With DFT (r2SCAN), we obtain for Sc₃Pd₇ (space group #12) a Bader volume averaged over Sc sites of 10.1 Å^3 and a Bader volume averaged over Pd sites of 18.6 Å^3. With DFT (r2SCAN), we obtain for ThCr2Si2-type LaNi₂As₂ a Bader volume averaged over La sites of 21.0 Å^3, a Bader volume averaged over Ni sites of 12.9 Å^3 and a Bader volume averaged over As sites of 19.9 Å^3. With r2SCAN+U, we obtain for K₂Ni(CO₃)(PO₄) (space group #11) a Bader volume averaged over K sites of 18.1 Å^3, a Bader volume averaged over Ni sites of 8.6 Å^3, a Bader volume averaged over C sites of 3.3 Å^3, a Bader volume averaged over P sites of 2.9 Å^3 and a Bader volume averaged over O sites of 15.7 Å^3. With DFT (r2SCAN), we obtain for Pd₃Ga₂Al₈ (space group #65) a Bader volume averaged over Pd sites of 27.7 Å^3, a Bader volume averaged over Ga sites of 28.9 Å^3 and a Bader volume averaged over Al sites of 9.6 Å^3. Calculations on Ni₃AuN (space group #221) with DFT (r2SCAN) yield a Bader volume averaged over Ni sites of 9.5 Å^3, a Bader volume averaged over Au sites of 18.4 Å^3 and a Bader volume averaged over N sites of 7.9 Å^3. With DFT (r2SCAN), we obtain for Zr₄GeC₂Bi (space group #187) a Bader volume averaged over Zr sites of 14.0 Å^3, a Bader volume averaged over Ge sites of 25.1 Å^3, a Bader volume averaged over C sites of 15.2 Å^3 and a Bader volume averaged over Bi sites of 29.9 Å^3. With DFT (r2SCAN), we obtain for zavaritskite (BiOF) a Bader volume averaged over Bi sites of 17.8 Å^3, a Bader volume averaged over O sites of 11.0 Å^3 and a Bader volume averaged over F sites of 14.7 Å^3. With DFT (r2SCAN), we obtain for PdZrF6 (space group R-3) a Bader volume averaged over Pd sites of 14.9 Å^3, a Bader volume averaged over Zr sites of 9.9 Å^3 and a Bader volume averaged over F sites of 16.0 Å^3. With DFT (r2SCAN), we obtain for Ba₂Pd₆InP (space group #166) a Bader volume averaged over Ba sites of 27.3 Å^3, a Bader volume averaged over Pd sites of 22.1 Å^3, a Bader volume averaged over In sites of 20.8 Å^3 and a Bader volume averaged over P sites of 15.6 Å^3. Calculations on CrMnAlB₂ (space group #38) with DFT (r2SCAN) yield a Bader volume averaged over Cr sites of 10.7 Å^3, a Bader volume averaged over Mn sites of 11.1 Å^3, a Bader volume averaged over Al sites of 7.0 Å^3 and a Bader volume averaged over B sites of 9.1 Å^3. Calculations on SnSbTe₃ (space group #11) with r2SCAN+rVV10 yield a Bader volume averaged over Sn sites of 23.5 Å^3, a Bader volume averaged over Sb sites of 25.3 Å^3 and a Bader volume averaged over Te sites of 37.7 Å^3. With DFT (r2SCAN), we obtain for B2 GdCu a Bader volume averaged over Gd sites of 19.2 Å^3 and a Bader volume averaged over Cu sites of 23.3 Å^3. With DFT (r2SCAN), we obtain for In5GaSn (space group Imma) a Bader volume averaged over In sites of 26.5 Å^3, a Bader volume averaged over Ga sites of 20.3 Å^3 and a Bader volume averaged over Sn sites of 28.9 Å^3. With DFT (r2SCAN), we obtain for K₂PdU₃O₁₂ (space group #166) a Bader volume averaged over K sites of 24.5 Å^3, a Bader volume averaged over Pd sites of 10.7 Å^3, a Bader volume averaged over U sites of 14.3 Å^3 and a Bader volume averaged over O sites of 16.7 Å^3. Calculations on Cs₅TlF₆ (space group #12) with DFT (r2SCAN) yield a Bader volume averaged over Cs sites of 35.4 Å^3, a Bader volume averaged over Tl sites of 31.5 Å^3 and a Bader volume averaged over F sites of 17.5 Å^3. Calculations on Y₆Ag₅Ga (space group #65) with DFT (r2SCAN) yield a Bader volume averaged over Y sites of 17.2 Å^3, a Bader volume averaged over Ag sites of 30.2 Å^3 and a Bader volume averaged over Ga sites of 30.5 Å^3.